Calculated properties

When CoRh2Se4 in C2/m is calculated with r²SCAN, the magnetic moment is 0.0 Bohr magnetons per atom. When C14H8Mn2N2O10 in P21/c is calculated with r²SCAN+rVV10, the magnetic moment is 0.0 Bohr magnetons per atom. We ran r²SCAN on Sc5Al2Sb in I4/mcm and found that its magnetic moment is 0.0 Bohr magnetons per atom. We ran r²SCAN on Ag7InF12 in R-3 and found that its magnetic moment is 0.1 Bohr magnetons per atom. We ran r²SCAN+U on CoMnFe(PO4)3 in Pm and found that its magnetic moment is 0.0 Bohr magnetons per atom. We ran r²SCAN on PuZrAs2 in R-3m and found that its magnetic moment is 0.0 Bohr magnetons per atom. When MgMn3Fe3P4 in P-6m2 is calculated with r²SCAN, the magnetic moment is 1.0 Bohr magnetons per atom. When CoPd4 in I4/mmm is calculated with r²SCAN, the magnetic moment is 0.6 Bohr magnetons per atom. When CoNi5Ir2 in Pbam is calculated with r²SCAN, the magnetic moment is 1.0 Bohr magnetons per atom. When Ba3CuSb2O9 in Cmc21 is calculated with r²SCAN, the magnetic moment is 0.0 Bohr magnetons per atom. When Ba4NiOs2O12 in R-3m is calculated with r²SCAN+U, the magnetic moment is 0.2 Bohr magnetons per atom. We ran r²SCAN+rVV10 on CdMnIn4S8 in P-4 and found that its magnetic moment is 0.0 Bohr magnetons per atom. When CeCuAl in P-62m is calculated with r²SCAN, the magnetic moment is 0.0 Bohr magnetons per atom. When Y6RhBi2 in P-62m is calculated with r²SCAN+rVV10, the magnetic moment is 0.4 Bohr magnetons per atom. When Rb2ZnPu3O12 in R-3m is calculated with r²SCAN, the magnetic moment is 0.0 Bohr magnetons per atom. We ran r²SCAN+rVV10 on K2TcI4Cl2 in C2/m and found that its magnetic moment is 0.0 Bohr magnetons per atom.